{"formula": "Au2Ag", "sg": "Pnma", "case": "neutral Ag-on-Au antisite (site 2 of 2), 24-atom cell", "xc": "r²SCAN", "mean outward shift of the defect site's first shell of neighbours [Å]": -0.004, "largest shift of a host atom [Å]": 0.016}
{"formula": "rhombohedral LaCaAsSe", "sg": "R3m, #160", "case": "(11-20) slab, slab thickness = 8.6 Å", "xc": "HSE06", "calculated smallest direct gap [eV]": 1.717}